* ZnSc5Nb6O24 (P-1): HSE06 theoretical band gap Eg 2.06 eV
* TiFeSb (P4/nmm): r2SCAN heat of formation -0.33 eV atom⁻¹
* Hf3Sn7O20 (P2/m), (50-1)-oriented surface: r2SCAN E_surf 1.29 J/m2
* La2Nb2O7Br2 (P42/m): r2SCAN heat of formation -3.05 eV atom⁻¹